{"formula": "RbCaSbI6", "sg": "P312", "xc": "MACE-MPA-0 (machine-learned potential)", "bulk modulus [GPa]": 8}